Calculated properties

crystal, space group, method, result
Al4PdYGe2, R-3m, r2SCAN, 4s orbital population per Ge atom (occupied states) 1.3; occupied Ge 4s band center relative to the Fermi level -9.12 eV; 4p orbital population per Ge atom (occupied states) 3.2; occupied Ge 4p band center relative to the Fermi level -3.09 eV
KBSe3, Cc, r²SCAN+rVV10, avg. Bader vol. (K) 22.2 Å^3; avg. Bader vol. (B) 6.5 Å^3; avg. Bader vol. (Se) 32.0 Å^3